With PBEsol on r2SCAN+rVV10 geometries, we obtain for a free-standing (001) film of 6 cation layers cut from monoclinic (P21/c) Hf0.5Zr0.5O2 (Hf and Zr in alternate planes, 2×1 cell, bare, doped with 1 Y for Hf and 1 interstitial H per 53 Å² cell, dopants in the second cation layer at the face with the lower vacuum level before doping) (remark: the same calculation in r2SCAN+rVV10 missed its lab check; includes a move of the H to the surface) a segregation energy of Y dopants from mid-film sites (negative if energetically favourable) of -0.873 eV per Y.